compound, space group, case, functional, remark, result
tetragonal ZrO2, "P42/nmc, no. 137", "+2.4% strain along [001], no Poisson relaxation", RPBE, -, "energy relative to the unstrained cell 4.067 meV/atom; uniaxial stress, positive in tension 4.387 GPa"
Sb2S3, -, "two-dimensional crystal, +2.4% uniaxial strain along the shortest lattice vector", GGA-PBE, -, "energy relative to the unstrained cell 3.296 meV/atom; uniaxial stress, positive in tension 1.660 N/m"
Hg3Zn5S8, P3m1, "+3% biaxial strain in the (0001) plane, other dimensions held", GGA-PBE, -, "energy relative to the unstrained cell 15.06 meV/atom; mean in-plane stress, positive in tension 3.516 GPa"
B2 NiAl, Pm-3m, +1% uniaxial strain along [111], PET-OMAD-S (machine-learned potential), -, "energy relative to the unstrained cell 0.948 meV/atom; uniaxial stress, positive in tension 2.571 GPa"
tetragonal Pt2CuAl, "P4/mmm, no. 123", -0.5% (100) biaxial strain, PET-MAD-S 1.6 (machine-learned potential), -, "energy relative to the unstrained cell 0.618 meV/atom; mean in-plane stress, positive in tension -1.430 GPa"
trigonal WMoS3Se, "P3m1, no. 156", -1.2% strain applied along the [0001] axis, PBE+D3(BJ), -, "energy relative to the unstrained cell 0.677 meV/atom; uniaxial stress, positive in tension -0.867 GPa"
wurtzite GaN, P63mc, +3.6% biaxial strain in the (11-20) plane, GGA-PBEsol, -, "energy relative to the unstrained cell 34.15 meV/atom; mean in-plane stress, positive in tension 13.04 GPa"
tetragonal ScGeSbTe4, "I-4m2, no. 119", +1.5% (001) biaxial strain, PET-OMAD-S (machine-learned potential), -, "energy relative to the unstrained cell 5.340 meV/atom; mean in-plane stress, positive in tension 1.884 GPa"
orthorhombic Ba3Ti2SnO9, "Cmmm, no. 65", "[010], [100] shear strain component = +1.12%", rigid-ion Morse (force field), -, energy relative to the unstrained cell 0.292 meV/atom; shear stress 0.632 GPa
Pb7SnS4Se4, Cmmm, -1.5% biaxial strain in the (100) plane, GGA-PBEsol, -, "energy relative to the unstrained cell 4.264 meV/atom; mean in-plane stress, positive in tension -1.698 GPa"
hcp Zn, "P63/mmc, no. 194", +1% strain applied along the [0001] axis, PBE+D3(BJ), doubtful, energy relative to the unstrained cell 0.704 meV/atom
Lu2CdS4 thiospinel, -, "ε_biax = +1.6% in the (001) plane, all other strains zero", GGA-PBE, -, "energy relative to the unstrained cell 4.866 meV/atom; mean in-plane stress, positive in tension 2.130 GPa"
Pt3PdGeSi3, Pm, +2% uniaxial strain along [100], SevenNet-l3i5 (machine-learned potential), -, "energy relative to the unstrained cell 1.909 meV/atom; uniaxial stress, positive in tension 1.907 GPa"
C, -, "two-dimensional crystal, -2% in-plane uniaxial strain perpendicular to the shortest lattice vector", GGA-PBEsol, "doubtful: the k-mesh, or the interpolation on it, may be too coarse", "energy relative to the unstrained cell 10.72 meV/atom; uniaxial stress, positive in tension -6.884 N/m"
rhombohedral AlIn3NSb3, "R3m, no. 160", "ε_biax = +2.4% in the (0001) plane, all other strains zero", GGA-PBEsol, -, "energy relative to the unstrained cell 11.42 meV/atom; mean in-plane stress, positive in tension 2.655 GPa"
MgCuSe2, P3m1, +3% shear strain between [11-20] and [0001], PW91, doubtful: it includes the strain energy of another functional's geometry, energy relative to the unstrained cell 0.497 meV/atom
hexagonal GaS, "P63mc, no. 186", "[1-100], [11-20] shear strain component = +2.25%", SevenNet-0+D3(BJ) (machine-learned potential), -, energy relative to the unstrained cell 0.794 meV/atom; shear stress 0.528 GPa
InBNP, P3m1, -2.4% biaxial strain in the (0001) plane, SCAN, -, "energy relative to the unstrained cell 16.19 meV/atom; mean in-plane stress, positive in tension -8.303 GPa"
orthorhombic In2Ga3P4As, "Imm2, no. 44", -1.6% (010) biaxial strain, PET-OMat-S+D3(BJ) (machine-learned potential), -, "energy relative to the unstrained cell 5.200 meV/atom; mean in-plane stress, positive in tension -2.333 GPa"
ScPb2NbO6, Amm2, -0.5% biaxial strain in the (001) plane, PET-OMAD-S (machine-learned potential), -, "energy relative to the unstrained cell 0.497 meV/atom; mean in-plane stress, positive in tension -1.182 GPa"
hexagonal ordered W0.5Mo0.5Se2, "P-6m2, no. 187", -2.25% strain applied along the [0001] axis, GFN1-xTB (tight binding), -, "energy relative to the unstrained cell 2.661 meV/atom; uniaxial stress, positive in tension -2.103 GPa"
Cs2CdPbBr6, P4/mmm, "+3% biaxial strain in the (100) plane, other dimensions held", GGA-PBEsol, -, "energy relative to the unstrained cell 11.14 meV/atom; mean in-plane stress, positive in tension 1.501 GPa"
MoReS4, -, "sheet, +2% biaxial strain in its plane", PET-OMAD-S (machine-learned potential), -, "energy relative to the unstrained cell 8.557 meV/atom; mean in-plane stress, positive in tension 2.388 N/m"
orthorhombic BaSrHfTiO6, "Pmmm, no. 47", -1% strain applied along the [001] axis, GGA-PBEsol, -, "energy relative to the unstrained cell 1.128 meV/atom; uniaxial stress, positive in tension -2.730 GPa"